## triple perovskite Ba3Ir2NaO9 [P63/mmc, #194]
DFT (r2SCAN) results
crystallographic density D_x: 7.38 g/cc
signed distance to the hull of all other phases (positive above): -37 meV atom⁻¹
atomisation energy per atom: 5.09 eV/atom

## ScHf4N5 [R-3m]
DFT (PBEsol) results
crystallographic density D_x: 12.14 g/cc
signed distance to the hull of all other phases (positive above): 13 meV atom⁻¹
total density of states (TDOS) at E_F: 0.28 per eV per atom

## MoO4Sc [C2/m, #12]
DFT (r2SCAN) results
crystallographic density D_x: 4.95 g/cc
signed distance to the hull of all other phases (positive above): 48 meV atom⁻¹
atomisation energy per atom: 6.30 eV/atom

## ordered Zr0.75Ti0.25N [Pm-3m, #221]
DFT (r2SCAN) results
crystallographic density D_x: 6.80 g/cc
atomisation energy per atom: 7.00 eV/atom
total density of states (TDOS) at E_F: 0.371 per eV per atom

## Aurivillius-phase calcium bismuth tantalate [Cmc21, #36]
r2SCAN+rVV10 results
crystallographic density D_x: 8.72 g/cc
signed distance to the hull of all other phases (positive above): -31 meV atom⁻¹
atomisation energy per atom: 6.18 eV/atom

## HfSe3 [P21/m]
r2SCAN+rVV10 results
crystallographic density D_x: 7.30 g/cc
signed distance to the hull of all other phases (positive above): -14 meV atom⁻¹
atomisation energy per atom: 4.87 eV/atom

## AsBiCa2O6 [Cmc21, #36]
DFT (r2SCAN) results
crystallographic density D_x: 5.20 g/cc
signed distance to the hull of all other phases (positive above): -28 meV atom⁻¹
atomisation energy per atom: 4.92 eV/atom

## Nowotny phase NNb5Si3
DFT (r2SCAN) results
crystallographic density D_x: 7.14 g/cc
signed distance to the hull of all other phases (positive above): 3 meV atom⁻¹
atomisation energy per atom: 6.52 eV/atom
total density of states (TDOS) at E_F: 0.35 per eV per atom

## S4SnSr2 [Ama2, #40]
r2SCAN+rVV10 results
crystallographic density D_x: 3.75 g/cc
signed distance to the hull of all other phases (positive above): 20 meV atom⁻¹
atomisation energy per atom: 4.46 eV/atom
experiment: S4SnSr2 (orthorhombic): density 3.66 g/cm³ (alternative orthorhombic cell, X-ray density)

## Bi4O7 [P-1, #2]
DFT (r2SCAN) results
crystallographic density D_x: 9.15 g/cc
signed distance to the hull of all other phases (positive above): -13 meV atom⁻¹
atomisation energy per atom: 3.83 eV/atom

## InS3Y [P21/m, #11]
DFT (r2SCAN) results
crystallographic density D_x: 3.58 g/cc
signed distance to the hull of all other phases (positive above): 52 meV atom⁻¹
atomisation energy per atom: 4.61 eV/atom

## ScWTc2 [Fm-3m]
DFT (r2SCAN) results
crystallographic density D_x: 11.29 g/cc
signed distance to the hull of all other phases (positive above): 4 meV atom⁻¹
atomisation energy per atom: 6.37 eV/atom
total density of states (TDOS) at E_F: 0.93 per eV per atom

## In3O6V [R-3, #148]
r2SCAN+U results
crystallographic density D_x: 6.58 g/cc
signed distance to the hull of all other phases (positive above): 31 meV atom⁻¹

## Ca2BiCrO6 [Cmc21]
r2SCAN+U results
crystallographic density D_x: 5.00 g/cc
signed distance to the hull of all other phases (positive above): -16 meV atom⁻¹

## Pt2Te3 [R-3m, #166]
rev-vdW-DF2 results
crystallographic density D_x: 10.61 g/cc
signed distance to the hull of all other phases (positive above): -2 meV atom⁻¹
total density of states (TDOS) at E_F: 0.29 per eV per atom

## ZnIn2SnAs4 [I-42m]
r2SCAN+rVV10 results
crystallographic density D_x: 5.58 g/cc
signed distance to the hull of all other phases (positive above): 6 meV atom⁻¹
atomisation energy per atom: 3.13 eV/atom

## HfBe2 [P6/mmm]
r2SCAN+rVV10 results
crystallographic density D_x: 8.37 g/cc
signed distance to the hull of all other phases (positive above): 6 meV atom⁻¹
atomisation energy per atom: 5.01 eV/atom
total density of states (TDOS) at E_F: 0.49 per eV per atom
experiment: density 8.322 g/cm³ (X-ray density)

## Al4Th3 [Immm, #71]
r2SCAN+rVV10 results
crystallographic density D_x: 7.51 g/cc
signed distance to the hull of all other phases (positive above): 20 meV atom⁻¹
atomisation energy per atom: 5.26 eV/atom
total density of states (TDOS) at E_F: 0.50 per eV per atom

## CaCo4CsP4 [P4/mmm, #123]
DFT (r2SCAN) results
crystallographic density D_x: 5.03 g/cc
signed distance to the hull of all other phases (positive above): 22 meV atom⁻¹
atomisation energy per atom: 4.21 eV/atom
total density of states (TDOS) at E_F: 0.45 per eV per atom

## gallium arsenate [Cmmm, #65]
DFT (r2SCAN) results
crystallographic density D_x: 6.06 g/cc
signed distance to the hull of all other phases (positive above): 34 meV atom⁻¹
atomisation energy per atom: 4.46 eV/atom
experiment: GaAsO4 (hexagonal, P3121): density 4.2 g/cm³ (calculated from X-ray cell)

## CdNSc2 [P63/mmc, #194]
DFT (r2SCAN) results
crystallographic density D_x: 5.28 g/cc
signed distance to the hull of all other phases (positive above): 95 meV atom⁻¹
atomisation energy per atom: 4.64 eV/atom
total density of states (TDOS) at E_F: 0.86 per eV per atom

## BaLa2Te4 [I-42d, #122]
r2SCAN+rVV10 results
crystallographic density D_x: 6.40 g/cc
signed distance to the hull of all other phases (positive above): -9 meV atom⁻¹
atomisation energy per atom: 4.92 eV/atom

## Mo4N3 [I4/mmm]
DFT (r2SCAN) results
crystallographic density D_x: 9.18 g/cc
signed distance to the hull of all other phases (positive above): 221 meV atom⁻¹
atomisation energy per atom: 5.52 eV/atom
total density of states (TDOS) at E_F: 0.65 per eV per atom

## ordered SrSe0.25S0.75 [C2/m, #12]
r2SCAN+rVV10 results
crystallographic density D_x: 3.90 g/cc
signed distance to the hull of all other phases (positive above): 5 meV atom⁻¹
atomisation energy per atom: 4.92 eV/atom